{"formula": "LiFe6Sn2Ge4", "sg": "P6/mmm", "xc": "r2SCAN", "enthalpy of formation [eV/atom]": -0.04}
{"formula": "Ba2HgWO6", "sg": "R-3", "xc": "DD-r2SCANH with spin-orbit coupling", "calculated energy band gap [eV]": 4.16}